{"formula": "tetragonal erbium cobalt boride (ErCo₄B₄)", "sg": "P4₂/nmc", "xc": "DFT-PBE", "heat of formation [eV per atom]": -0.5}
{"formula": "monoclinic hafnium titanium oxide (HfTi₂O₆)", "sg": "C2/m", "xc": "r2SCANh", "heat of formation [eV per atom]": -3.4}